First-principles data

At the DFT-HSE06 level, the B_Si–C_O pair in α-quartz silica (P3₂21) (charge -1, spin 1, about C1 symmetry, nucleus: O with 1 B at 1.47 Å and 1 Si at 1.58 Å, 2.53 Å from the atom with the most spin) shows a PAW-sphere p spin population of the atom of 0.020 electrons.
According to transition-state theory on r2SCAN+rVV10, the reaction MoCp2H2 → MoC10H10* + H* + H* (in which further bonds part too; MoCp2H2 = bis(cyclopentadienyl)dihydridomolybdenum) on clean (110) facet of W (at a gas pressure of 10 Pa, in a 1.13 nm² simulation cell) (remark: this method missed its lab check on sticking probabilities; assumes that the H is carried off; no saddle was found; other bonds change too; the adsorbed molecule has a nearly broken bond; the path is probably at a poor site; with estimated vibrations) has a log10 of the net rate per site in s⁻¹ at 150 °C, for this reaction in the absence of competing ones of 2.5, a log10 of the net rate per site in s⁻¹ at 250 °C, for this reaction in the absence of competing ones of 4.1, a log10 of the net rate per site in s⁻¹ at 350 °C, for this reaction in the absence of competing ones of 4.1 and a log10 of the net rate per site in s⁻¹ at 450 °C, for this reaction in the absence of competing ones of 4.1.
At the DFT-r2SCAN level, substitutional N at the O site in a-InGaZnO with In:Ga:Zn = 4:1:1 (charge -1, as a nitride ion, with N bonded to In at 2.14 Å, In at 2.17 Å, In at 2.20 Å, In at 2.20 Å) (remark: a learned potential made the glass) shows a highest local vibrational mode frequency of the defect (harmonic, frozen host) of 592 cm-1 and a Bader partial charge on that nitrogen of -1.54 e.
At the r2SCAN+rVV10 level, HCHO-adsorbed hydroxylated m-ZrO₂ (1̄11) surface, 4.5 bridging OH groups/nm² (adsorbed without dissociation, 0.75/nm²) (remark: a bond of the surface opens) shows a Bader charge on the adsorbate (net, positive for electron loss) of -0.14 e and a vacuum level shift upon adsorption of -0.09 eV.
According to r2SCAN+rVV10, an m-HfO₂ (001) slab in vacuum (P21/c, 2 cation layers) (each surface carrying 2 added H₂O per 26 Å²) (remark: not checked against measurements) has a cation sublattice layer spacing L1–L2 (L1 at the surface, both faces averaged) of 2.638 angstrom.
At the DFT (LDA) level, polar orthorhombic (Pca21) HfO2 with Al on 12.5% of the cation sites and compensating vacancies on 3.12% of the O sites, with the dopants filling adjacent cation planes in turn, normal to the polar phase's b axis (stress-free, Hf28Al4O62 cell) (remark: not checked against measurements) shows a tr(ε∞)/3 of 4.92.
According to DD-PBE0 on HSE06 geometries, the N_C–O_C pair in 4H-silicon carbide (P6₃mc) (4H polytype, charge 0, spin 1/2, on the hexagonal site of C and the quasi-cubic site of C, about Cs symmetry, nucleus: Si with 3 C at 1.86 to 2.00 Å and 1 Si at 2.47 Å, 2.47 Å from the atom with the most spin) (remark: this charge is never the stable one) has a net unpaired spin inside the atomic Voronoi polyhedron of 0.017 electrons.
At the DFT-r2SCAN level, substitutional N on the O site in amorphous Ga-Zn-O (Ga:Zn = 1:2) (O site, host d(O–Zn) = 1.96, 1.97, 1.99, 2.00 Å, EF = E_CBM, μ = ½E(N₂) and ½E(O₂)) (remark: a learned potential made the glass; not checked against measurements, and a related check on crystals missed; a single hole may be bound too weakly; one site in one model) shows a defect formation energy, q = 0 of 4.61 eV.
According to optB88-vdW//rev-vdW-DF2, the reaction Al(CH3)BrCl* → Al(CH3)Cl* + Br* on Al-terminated Al3Ti(110) (remark: this method puts whole depositions too far uphill) has a reaction energy at infinite separation of the adsorbed species of 0.15 eV.
At the r2SCAN+rVV10 level, the reaction O-H* + MoO2Cl2 → O-MoO2Cl* + HCl at a full inhibitor layer of chlorotrimethylsilane (bound by SiMe3Cl + H* → SiC3H9* + HCl; 2.7 per nm²) on amorphous Al₂O₃ with 7.2 OH/nm² (1.11 nm² supercell) (remark: one patch of a glass that a learned potential made; the slab has a lower form) shows a dTS(H–Cl), reacting atoms of 1.44 angstrom, a dTS(Mo–O), reacting atoms of 1.93 angstrom, a dTS(O–H), reacting atoms of 1.36 angstrom and a dTS(Mo–Cl), reacting atoms of 2.84 angstrom.
At the HSE06 on r2SCAN geometries level, an O atom (bonded to 1 In, 1 Ga and 1 Zn; 2.81 Å from the defect) at interstitial H (charge -1; as H on metal; nearest metals In at 1.9 Å, In at 2.0 Å, Ga at 3.2 Å, Ga at 3.3 Å and Ga at 3.4 Å) in InGaZnO₄ in the amorphous state (remark: such values missed their lab check; a learned potential made the glass; usually not the lowest form at this charge; includes a lasting rearrangement of the glass) shows a C_Q (e²qQ/h) of ¹⁷O of 5.02 MHz.
At the rev-vdW-DF2 level, MeCN adsorbed on bare Cu(111) (adsorbed without dissociation, 1.14/nm²) (remark: the same calculation in r2SCAN+rVV10 missed its lab check) shows an Ead (negative values indicate attraction to the surface) of -0.48 eV.
According to r2SCAN+rVV10 with HSE06 band edges, the Pᵢ defect in GeAsSe (Pnna) (remark: a lower state may be missing) has an acceptor ionization energy (0/−1) of 1.03 eV and an acceptor level (0/−1) below Ec of 1.24 eV.
At the PBE0-D3(BJ)//ωB97X-D3(BJ) level, the gas-phase dissociation (CF3)2C=CH2 → CF3C(CF2)CH2 + F (parent molecule: hexafluoroisobutene) (remark: not checked against measurements) shows a bond dissociation energy D_0 of 4.62 eV.
According to scalar-relativistic LDA, the sodium–chlorine neutral-atom pair in isolation (lowest-lying state found, classical elastic scattering, repulsive part of the interaction, vs. relative kinetic energy) (remark: not checked against measurements) has a transport cross section at 100 eV of 2.54 Å², a transport cross section at 300 eV of 1.38 Å², a transport cross section at 1000 eV of 0.643 Å² and a transport cross section at 3000 eV of 0.256 Å².
According to transition-state theory on PBE0-D3(BJ), the gas-phase reaction Ag(NEt2) → AgH + EtN=CHMe (remark: not checked against measurements) has a log10[k∞(200 °C)/s⁻¹] of -3.3, a log10[k∞(300 °C)/s⁻¹] of -0.3 and a log10[k∞(400 °C)/s⁻¹] of 1.8.